First-principles data

C11b WSi2 with Al substituted on W sites at the (114)[1-10] symmetric tilt grain boundary, W substitutional site, 2.5 Å off the boundary plane, 1 solute/0.82 nm² | DFT-r2SCAN (remark: not checked against measurements) | energy of the segregated solute minus that of the solute on a substitutional site in bulk WSi2 -1.08 eV